Relaxed structures from a DFT study of an N vacancy near the interface of Al2SiO5 on GaN(0001)

They can include metastable forms and reference structures, such as a clean host or a free molecule. Learned potentials proposed many of the starting structures, and made any amorphous part.

A periodic cell (Al60Ga150H8N149O152Si30, charge +2, net moment 1 μB), relaxed in HSE06:
549
Lattice="11.037 11.47 0 -11.92 11.47 0 0.5053 -0.5656 23.5528" pbc="T T T"
N 4.957 6.285 0.001
N 7.229 8.604 0.045
N -8.331 12.394 0.037
N 3.145 12.398 0.045
N 0.464 1.666 0.083
N 2.695 3.96 0.108
N -3.408 5.552 0.103
N -1.193 7.846 0.093
N -4.239 8.595 0.078
N -10.48 10.13 0.05
N 0.99 10.138 0.059
N -2.097 10.864 0.103
N 9.379 10.872 0.081
N 0.026 13.135 0.076
N 2.246 15.438 0.081
N -3.857 17.013 0.061
N -1.639 19.304 0.056
Ga -3.458 12.17 0.548
Ga 8.02 12.201 0.507
Ga -6.536 12.964 0.49
Ga 4.941 12.966 0.515
Ga 3.186 18.995 0.532
Ga -1.608 6.005 0.64
Ga -4.792 6.814 0.647
Ga 3.623 7.544 0.553
Ga -5.632 9.814 0.584
Ga 5.844 9.835 0.568
Ga -8.662 10.553 0.598
Ga 2.813 10.562 0.61
Ga -4.358 15.209 0.569
Ga 7.124 15.205 0.57
Ga -7.414 15.981 0.582
Ga 4.056 15.987 0.589
Ga 0.956 16.767 0.594
Ga -2.053 17.469 0.592
Ga -5.226 18.299 0.624
Ga 0.142 19.793 0.64
Ga -0.799 3.007 0.661
Ga 1.418 5.3 0.652
Ga 0.586 8.334 0.686
Ga -11.811 11.374 0.719
Ga -0.332 11.38 0.738
Ga -9.68 13.658 0.703
Ga 1.806 13.668 0.696
Ga -1.22 14.478 0.668
Ga -2.985 20.547 0.709
Ga -2.54 9.075 0.754
N -3.885 3.742 2.535
N -7.864 7.557 2.529
N 3.611 7.565 2.545
N -5.632 9.876 2.542
N 5.842 9.884 2.531
N -3.448 12.149 2.511
N 8.026 12.163 2.486
N -6.519 12.915 2.474
N 4.952 12.918 2.493
N -4.325 15.206 2.522
N -0.794 2.983 2.605
N 1.425 5.297 2.6
N -1.656 6.041 2.594
N -4.76 6.808 2.602
N 0.558 8.336 2.615
N -8.718 10.617 2.559
N 2.753 10.621 2.57
N -11.826 11.377 2.635
N -9.627 13.661 2.626
N 1.85 13.663 2.62
N -1.229 14.447 2.602
N -7.407 15.964 2.55
N 4.065 15.969 2.559
N 0.978 16.762 2.555
N -2.098 17.501 2.551
N -5.199 18.278 2.575
N 0.12 19.798 2.576
N -2.977 20.569 2.626
N -2.532 9.097 2.666
N -0.347 11.378 2.653
Ga 0.521 1.7 3.244
Ga -2.574 2.469 3.184
Ga 2.749 3.999 3.192
Ga -0.34 4.767 3.228
Ga -3.436 5.525 3.203
Ga -6.537 6.286 3.181
Ga 4.944 6.291 3.164
Ga 1.882 7.066 3.248
Ga -4.323 8.588 3.224
Ga 7.152 8.595 3.192
Ga -7.401 9.332 3.176
Ga 4.078 9.344 3.184
Ga -10.477 10.11 3.222
Ga 9.345 10.897 3.213
Ga -5.207 11.652 3.179
Ga 6.271 11.658 3.174
Ga -8.273 12.393 3.193
Ga 3.202 12.397 3.208
Ga -3.007 13.936 3.18
Ga -6.088 14.696 3.164
Ga 5.387 14.7 3.175
Ga 2.303 15.47 3.19
Ga -0.777 16.238 3.205
Ga -3.876 16.997 3.171
Ga 1.44 18.524 3.216
Ga -1.65 19.282 3.206
Ga -1.205 7.815 3.258
Ga 1.004 10.117 3.256
Ga -2.123 10.891 3.253
Ga 0.091 13.17 3.261
N -2.559 2.465 5.141
N -6.529 6.291 5.143
N 4.945 6.294 5.123
N 7.149 8.595 5.141
N -7.404 9.349 5.143
N 4.07 9.355 5.149
N -5.196 11.647 5.14
N 6.276 11.654 5.136
N -2.991 13.928 5.135
N -6.084 14.698 5.121
N 5.392 14.701 5.136
N -0.772 16.224 5.147
N -3.875 16.993 5.124
N 0.532 1.699 5.19
N 2.741 3.995 5.152
N -0.34 4.761 5.174
N -3.431 5.526 5.163
N 1.866 7.068 5.193
N -1.212 7.829 5.206
N -4.32 8.593 5.177
N -10.49 10.121 5.172
N 0.989 10.122 5.204
N -2.11 10.886 5.196
N 9.357 10.895 5.156
N -8.284 12.404 5.16
N 3.191 12.401 5.168
N 0.101 13.162 5.206
N 2.304 15.457 5.151
N 1.433 18.526 5.163
N -1.658 19.295 5.153
Ga 4.512 4.516 5.75
Ga 6.709 6.802 5.747
Ga -2.102 17.499 5.746
Ga 0.086 -0.09 5.801
Ga 2.302 2.216 5.78
Ga -0.799 2.978 5.787
Ga -3.882 3.737 5.779
Ga 1.426 5.277 5.792
Ga -1.663 6.037 5.797
Ga -4.77 6.801 5.785
Ga -7.835 7.566 5.792
Ga 3.644 7.573 5.792
Ga 0.554 8.347 5.844
Ga -2.556 9.097 5.822
Ga 8.916 9.101 5.761
Ga -5.648 9.862 5.795
Ga 5.829 9.868 5.785
Ga -8.723 10.613 5.795
Ga 2.757 10.621 5.832
Ga -0.342 11.381 5.847
Ga -3.433 12.158 5.801
Ga 8.036 12.161 5.793
Ga -6.514 12.923 5.764
Ga 4.951 12.925 5.787
Ga 1.873 13.68 5.817
Ga -1.226 14.446 5.787
Ga -4.314 15.208 5.75
Ga 4.068 15.98 5.774
Ga 0.993 16.736 5.782
Ga 0.111 19.801 5.787
N -0.788 2.975 7.743
N -3.874 3.734 7.738
N 4.505 4.516 7.701
N 1.426 5.28 7.743
N -1.647 6.038 7.747
N -4.77 6.805 7.742
N 6.706 6.798 7.698
N -7.832 7.574 7.744
N 3.644 7.569 7.74
N 8.914 9.102 7.708
N 5.825 9.87 7.742
N 8.047 12.162 7.747
N -6.519 12.929 7.729
N 4.942 12.932 7.739
N -1.217 14.443 7.739
N -4.308 15.201 7.702
N 4.066 15.984 7.731
N 0.999 16.738 7.729
N -2.09 17.491 7.681
N 0.118 19.815 7.735
N 0.076 -0.091 7.764
N 2.294 2.214 7.767
N 0.561 8.364 7.803
N -2.555 9.094 7.782
N -5.656 9.868 7.754
N -8.731 10.627 7.78
N 2.747 10.617 7.802
N -0.349 11.376 7.814
N -3.422 12.154 7.756
N 1.867 13.674 7.79
Ga -3.429 5.534 8.326
Ga 7.152 8.579 8.346
Ga -8.279 12.418 8.28
Ga -6.084 14.735 8.317
Ga -0.764 16.231 8.342
Ga -3.865 17.007 8.279
Ga -1.674 19.286 8.284
Ga 0.509 1.691 8.367
Ga -2.546 2.47 8.386
Ga 2.755 4.022 8.352
Ga -0.331 4.751 8.364
Ga -6.532 6.284 8.4
Ga 4.95 6.288 8.373
Ga 1.889 7.065 8.381
Ga -1.208 7.824 8.388
Ga -4.332 8.587 8.397
Ga -7.41 9.338 8.428
Ga 4.075 9.332 8.428
Ga -10.51 10.126 8.4
Ga -2.121 10.87 8.44
Ga 9.338 10.863 8.397
Ga -5.19 11.647 8.353
Ga 6.271 11.661 8.353
Ga 3.201 12.395 8.419
Ga 0.087 13.168 8.406
Ga -2.976 13.943 8.366
Ga 5.383 14.718 8.366
Ga 2.316 15.474 8.39
Ga 1.442 18.523 8.353
Ga 0.992 10.143 8.492
N -3.845 17.016 10.204
N -1.677 19.267 10.191
N 0.513 1.673 10.348
N 2.75 4.019 10.318
N -0.308 4.724 10.329
N -3.404 5.545 10.257
N 4.944 6.26 10.33
N 1.898 7.055 10.317
N -1.174 7.806 10.337
N 7.14 8.558 10.288
N -5.201 11.673 10.294
N 6.268 11.686 10.286
O -8.248 12.524 10.279
N -2.961 13.959 10.33
N 5.386 14.734 10.317
N -6.09 14.754 10.258
N -0.741 16.231 10.297
N 1.442 18.526 10.286
N -2.521 2.477 10.363
N -6.533 6.264 10.365
N -4.353 8.589 10.35
N -7.418 9.325 10.396
N 4.082 9.3 10.387
N -10.553 10.139 10.384
N -2.161 10.864 10.423
N 9.3 10.852 10.378
N 3.204 12.389 10.396
N 0.07 13.163 10.377
N 2.313 15.477 10.363
N 0.981 10.174 10.525
Ga 2.248 2.273 10.85
Ga -4.302 15.275 10.818
Ga -2.089 17.515 10.818
Ga 0.063 19.762 10.819
Ga -3.874 3.788 10.872
Ga 1.434 5.304 10.934
Ga -1.642 6.023 10.868
Ga -4.757 6.782 10.914
Ga 6.723 6.769 10.872
Ga 0.589 8.322 10.948
Ga 5.856 9.872 10.918
Ga 4.972 12.939 10.939
Ga -6.433 12.979 10.875
Ga 1.853 13.681 10.898
Ga 1.004 16.776 10.948
Ga -0.773 2.978 11.007
Ga 4.513 4.515 10.995
Ga -2.568 9.028 11.025
Ga 8.909 9.002 10.967
Ga -5.652 9.89 10.994
Ga 11.037 11.37 11
Ga -3.455 12.194 10.978
Ga 7.999 12.161 10.968
Ga -1.208 14.488 10.976
Ga 4.071 15.975 11.037
Ga 3.653 7.52 11.086
Ga 2.831 10.594 11.123
Ga -0.436 11.418 11.089
Ga 3.178 18.99 11.061
Ga -8.768 10.517 11.16
H -2.485 8.725 12.525
H -2.831 20.161 12.467
O 6.208 10.259 12.627
O -0.095 19.459 12.589
O 2.242 2.129 12.694
O -3.887 3.808 12.725
O -1.66 5.606 12.704
O -4.592 6.428 12.703
O -5.71 10.321 12.741
O -6.393 13.325 12.701
O -4.308 15.305 12.664
O -2.119 17.142 12.661
O -5.101 17.819 12.655
O 4.162 4.099 12.829
O 1.193 5.425 12.835
O 1.001 8.139 12.767
O 5.055 13.264 12.811
O 1.814 13.573 12.765
O 3.077 18.66 12.845
O -0.373 0.33 12.875
O 3.583 7.061 12.864
O 3.395 10.444 12.88
O 7.946 12.51 12.855
O -3.586 12.567 12.851
O -0.793 14.656 12.873
O 3.794 15.645 12.928
O 0.841 16.871 12.863
O -0.302 3.069 13.008
O -0.864 11.881 12.95
Al 6.714 13.701 13.429
Al -4.783 13.776 13.39
Al -0.744 16.346 13.445
Al 0.706 1.637 13.486
Al -0.308 4.79 13.506
Al -3.265 5.422 13.512
Al 0.178 13.276 13.526
Al -8.01 13.509 13.479
Al -3.7 16.873 13.482
Al 3.457 13.674 13.598
Al 2.116 6.7 13.692
O -8.239 11.792 13.729
Al 1.906 17.932 13.845
O -10.307 9.994 13.938
Al 9.112 11.623 13.887
Al -2.455 11.719 13.976
Si 0.031 20.02 14.049
Si 6.575 9.98 14.131
O 8.297 10.003 14.112
O -3.434 10.161 14.07
Si 0.574 8.826 14.18
Si -5.139 10.095 14.208
Al 6.296 6.933 14.256
Al -5.04 7.064 14.327
Si 4.214 4.613 14.36
O -0.965 8.976 14.402
O 1.408 10.173 14.424
Si 2.934 10.78 14.371
Si 4.018 16.154 14.475
O -3.278 7.102 14.622
O 5.994 8.567 14.624
Si -9.302 11.052 14.639
O 3.028 12.347 14.643
O -3.85 18.395 14.616
O -5.53 8.629 14.73
O 5.477 5.468 14.823
O -5.759 5.555 14.847
Al -2.617 8.717 14.842
O -3.113 15.909 14.849
O -2.717 4.532 14.912
O 0.941 18.964 14.93
O -1.315 19.754 14.908
Al -3.059 19.922 14.946
O 1.504 0.89 14.96
O 2.946 5.464 15.033
O -4.991 13.977 15.047
O -8.028 14.531 15.019
O 1.16 7.531 15.069
O 6.821 13.781 15.107
O 3.809 14.649 15.124
O 2.695 16.91 15.12
O 6.177 11.093 15.204
O 0.328 13.196 15.201
O -0.708 16.798 15.203
O -0.246 5.248 15.262
O -5.534 11.174 15.318
O 9.555 12.265 15.424
O -2.343 12.371 15.547
O 3.628 10.28 15.835
O -8.515 10.364 15.828
Si -1.684 4.803 16.044
Si -2.105 16.281 15.983
Al -0.344 18.389 16.286
Al 0.146 6.742 16.439
O -2.658 9.336 16.431
O 8.589 9.092 16.485
Si -5.39 14.029 16.545
Al 0.703 12.339 16.585
Si 6.353 13.853 16.593
Al 5.24 11.059 16.654
Al 1.129 0.928 16.756
O 1.506 2.811 16.825
Al 3.086 5.437 16.834
O -11.058 10.665 16.831
O 4.97 12.957 16.831
Al -8.476 13.9 16.821
Al 3.301 13.881 16.754
O -1.73 14.911 16.819
O -1.367 3.466 16.888
O 0.844 10.613 16.862
O -6.754 13.161 16.858
O 1.436 15.005 16.943
O -2.237 17.628 16.909
O -1.713 6.178 16.95
Al -5.735 11.452 16.985
Al 9.061 12.475 17.036
Al 2.411 16.557 16.979
Al -2.45 12.965 17.14
O 2.336 12.479 17.293
O 6.287 15.296 17.25
O -5.36 15.435 17.262
O 1.047 17.693 17.28
O 1.571 6.15 17.379
O -0.165 8.145 17.433
Al 2.725 10.674 17.378
Al -8.571 10.671 17.506
O -9.159 12.355 17.52
O -4.421 12.914 17.451
O -0.583 19.596 17.545
O 3.85 4.012 17.631
O 3.955 6.803 17.634
O 7.426 12.984 17.558
Al -0.117 14.757 17.637
O 3.672 15.382 17.706
O 3.443 18.107 17.718
Al 0.098 3.152 17.784
O -4.727 6.799 17.756
O 6.732 6.794 17.779
O 6.553 10.053 17.813
Si 8.133 9.561 17.901
Si -3.12 9.727 17.871
O -4.718 10.139 17.884
O -0.504 12.915 17.884
O -0.327 1.338 17.968
Si 0.465 9.473 17.97
Si -0.024 21.003 17.966
Al -2.993 6.746 18.228
O 2.093 9.116 18.22
O -9.395 9.205 18.198
O 4.267 10.825 18.21
O -6.977 10.866 18.177
O 8.95 11.031 18.25
Al -3.453 18.144 18.231
O -2.477 11.279 18.265
Al 1.882 18.853 18.382
Si -6.142 6.891 18.52
Al 2.404 7.384 18.473
Si 5.362 6.964 18.57
Al 5.203 15.548 18.59
Al -6.458 15.574 18.605
O -2.863 8.436 18.808
O 8.468 8.348 18.908
O -2.765 13.956 19.025
O -0.553 15.537 19.13
O -0.138 4.087 19.215
O -0.197 10.25 19.179
Al -1.077 11.713 19.245
O -3.072 16.692 19.211
O -2.607 5.334 19.271
O -6.457 8.302 19.264
O 4.975 8.338 19.34
Al -5.894 9.983 19.251
Al 5.457 10.098 19.262
Al 10.292 11.547 19.331
O -0.601 21.676 19.292
Al -4.401 13.225 19.407
Al 7.109 13.193 19.425
O -2.338 2.58 19.546
O 5.267 5.608 19.517
Si -2.134 15.457 19.523
O 4.977 17.047 19.538
O -5.778 14.291 19.61
O 5.763 14.266 19.65
Si -1.708 4.11 19.705
O 2.075 6.944 20.043
O 6.67 11.534 19.975
O 1.622 18.443 20.004
O -4.774 11.593 20.064
O -0.812 0.891 20.942
O -1.237 12.41 20.913
O -6.085 9.992 21.083
O 5.335 10.058 21.119
O -4.166 13.622 21.244
O -1.816 15.159 21.153
O 1.415 2.564 21.335
O -1.346 3.849 21.332
O 2.326 4.723 21.332
O -2.079 7.259 21.343
O -10.164 11.101 21.348
O 1.28 11.097 21.318
O 0.99 14.032 21.3
O 1.881 16.197 21.272
O -2.542 18.761 21.316
O -5.115 7.478 21.368
O 6.33 7.498 21.361
O -8.542 9.041 21.371
O 2.905 9.048 21.37
O -3.425 9.802 21.36
O 8.027 9.848 21.352
O 7.201 13.408 21.381
O -7.314 14.113 21.416
O 4.168 14.082 21.425
O -0.186 17.472 21.433
Si 1.978 17.829 21.448
Al -2.055 2.164 21.55
Al -5.806 5.86 21.511
O 0.349 6.053 21.515
Si 2.371 6.356 21.517
O 4.013 6.7 21.531
Al 4.587 8.457 21.546
O 0.217 8.656 21.471
Si -4.692 10.762 21.518
Si 6.755 10.81 21.508
Si 5.794 14.391 21.541
Si -5.687 14.45 21.505
Al 0.011 15.685 21.502
O 6.257 15.932 21.506
O -5.282 15.997 21.463
O 3.613 18.143 21.474
O -0.194 20.096 21.473
Al 0.471 4.232 21.61
Al 5.615 5.906 21.577
Al -6.868 8.426 21.554
Al -3.538 8.094 21.744
Al 7.919 8.129 21.695
Al -2.453 13.578 21.672
Al 0.826 0.988 21.784
Al 3.042 3.206 21.821
Si -9.954 9.584 21.828
Si 1.506 9.597 21.84
Al 0.401 12.472 21.781
Al 2.611 14.686 21.788
Si -1.05 18.769 21.85
Si -0.595 7.319 21.896
H -2.936 5 22.638
H -1.594 10.217 22.64
H 9.886 10.235 22.617
H -7.892 11.827 22.572
H 3.607 11.833 22.579
H -3.403 16.463 22.595
N -4.724 11.128 23.264
N 6.741 11.129 23.275
N 1.867 17.989 23.337
N -2.017 1.942 23.445
N 2.308 6.524 23.401
N -5.592 14.158 23.386
N 5.867 14.163 23.438
N 0.214 4.175 23.542
N -6.009 5.713 23.531
N -6.847 8.735 23.505
N 4.62 8.745 23.509
N -2.461 13.385 23.503
N -0.254 15.625 23.467
